First-principles data

Formula & Case & Functional & Remark & Initial-state O 1s binding energy relative to the average for oxygen in the defect-free film [eV] & Initial-state O 1s core-level binding energy shift relative to the same atom in the defect-free structure [eV] \\
\hline
amorphous phase of In-Ga-Zn-O with 3:1:1 cation stoichiometry & O atom (bonded to 1 In and 2 Zn; 2.60 Å from the defect) at an O vacancy holding one H (charge +1; as H on metal; the missing O was bonded to 3 In and 1 Zn; nearest metals In at 2.1 Å, In at 2.2 Å, Zn at 2.2 Å, In at 2.4 Å and Ga at 2.9 Å) & r2SCAN & not checked against measurements; a learned potential made the glass; without the cell's charged background, about 0.2 eV higher per unit of positive charge; with the core hole its sign may differ & 0.32 & 0.64 \\
a-InZnO (In:Zn = 1:3) & O atom (bonded to 1 In and 3 Zn; 3.58 Å from the defect) at interstitial H (charge -1; as a hydroxyl; nearest metals Zn at 2.5 Å, In at 2.5 Å, Zn at 2.6 Å, In at 2.7 Å and Zn at 2.7 Å) & r2SCAN & not checked against measurements; a learned potential made the glass; it may ionize in a larger cell; metals trap two of the electrons, and in HSE06 such forms are almost never as stable as charge +1; without the cell's charged background, about 0.2 eV higher per unit of positive charge; with the core hole its sign may differ & -0.35 & -0.09 \\
amorphous phase of In-Ga-Zn-O with 1:3:2 cation stoichiometry & O atom (bonded to 1 In, 1 Ga and 2 Zn; 3.33 Å from the defect) at an O vacancy (charge 0; the missing O was bonded to 2 Ga and 1 Zn; nearest metals Ga at 1.5 Å, Ga at 1.5 Å, Zn at 2.0 Å, Ga at 2.9 Å and Zn at 3.5 Å) & r2SCAN & not checked against measurements; a learned potential made the glass; with the core hole its sign may differ & 0.23 & 0.09 \\
InGaZnO$_4$ quenched into the amorphous state at 3 K ps⁻¹ & O atom (bonded to 2 In, 1 Ga and 1 Zn; to 2 In and 1 Ga without the defect; 3.72 Å from the defect) at interstitial H (charge +1; as a hydroxyl; nearest metals Zn at 2.3 Å, Zn at 2.4 Å, Zn at 2.5 Å, Ga at 2.6 Å and In at 2.9 Å) & r2SCAN & not checked against measurements; a learned potential made the glass; includes a lasting rearrangement of the glass; without the cell's charged background, about 0.2 eV higher per unit of positive charge; with the core hole its sign may differ & 0.16 & 0.67 \\
amorphous phase of In-Ga-Zn-O with 1:4:1 cation stoichiometry & O atom (neighbours Ga at 1.87 Å (which has 4 O), Zn at 1.97 Å (4 O), Zn at 2.08 Å (4 O), Ga at 2.10 Å (5 O); 2.49 Å from the defect) at interstitial H (charge -1; as H on metal; nearest metals Ga at 1.7 Å, Zn at 1.8 Å, Ga at 2.8 Å, Ga at 3.0 Å and Ga at 3.1 Å) & r2SCAN & not checked against measurements; a learned potential made the glass; usually not the lowest form at this charge; without the cell's charged background, about 0.2 eV higher per unit of positive charge; with the core hole its sign may differ & -0.10 & -0.63 \\
a-InGaO (In:Ga = 1:1) & O atom (bonded to 3 Ga; 3.95 Å from the defect) at an O vacancy holding two H (charge +2; as one H on metal and a hydroxyl; the missing O was bonded to 2 In and 2 Ga; nearest metals Ga at 2.0 Å, In at 2.3 Å, Ga at 2.3 Å, In at 3.0 Å and In at 3.3 Å) & r2SCAN & not checked against measurements; a learned potential made the glass; without the cell's charged background, about 0.2 eV higher per unit of positive charge; with the core hole its sign may differ & 0.88 & 0.84 \\
a-InGaO (In:Ga = 1:5) & O atom (bonded to 3 Ga; to 4 Ga without the defect; 2.93 Å from the defect) at an O vacancy holding two H (charge +2; as one H on metal and a hydroxyl; the missing O was bonded to 3 Ga; nearest metals Ga at 1.8 Å, Ga at 2.1 Å, Ga at 2.1 Å, Ga at 3.1 Å and Ga at 3.6 Å) & r2SCAN & not checked against measurements; a learned potential made the glass; without the cell's charged background, about 0.2 eV higher per unit of positive charge; with the core hole its sign may differ & 0.45 & 0.37 \\
a-GaZnO (Ga:Zn = 1:1) & O atom (bonded to 2 Ga and 1 Zn; 3.15 Å from the defect) at interstitial H (charge -1; as H on metal; nearest metals Zn at 1.7 Å, Zn at 1.8 Å, Ga at 3.0 Å, Ga at 3.1 Å and Ga at 3.1 Å) & r2SCAN & not checked against measurements; a learned potential made the glass; usually not the lowest form at this charge; without the cell's charged background, about 0.2 eV higher per unit of positive charge; with the core hole its sign may differ & -0.30 & -0.04 \\